r2SCAN meta-GGA gives Ba₂CaPd₄In₃ (P4̄m2) a mean Bader effective charge Q_B of Ba of 1.26 e, a mean Bader effective charge Q_B of Ca of 1.31 e, a mean Bader effective charge Q_B of Pd of -1.02 e and a mean Bader effective charge Q_B of In of 0.09 e.

r²SCAN+rVV10 predicts that C₂₂H₄₀N₆NiO₂ (P1̄) has a mean Bader effective charge Q_B of N of -1.23 e, a mean Bader effective charge Q_B of H of 0.05 e, a mean Bader effective charge Q_B of Ni of 1.21 e, a mean Bader effective charge Q_B of C of 0.31 e and a mean Bader effective charge Q_B of O of -1.29 e.

r2SCAN meta-GGA predicts that ordered Na₁.₅Li₀.₅TcO₃ (C2/m) has a mean Bader effective charge Q_B of Na of 0.87 e, a mean Bader effective charge Q_B of Li of 0.90 e, a mean Bader effective charge Q_B of Tc of 2.03 e and a mean Bader effective charge Q_B of O of -1.26 e.

r2SCAN meta-GGA predicts that Au₂InSb (Amm2) has a mean Bader effective charge Q_B of Au of -0.63 e, a mean Bader effective charge Q_B of In of 0.77 e and a mean Bader effective charge Q_B of Sb of 0.50 e.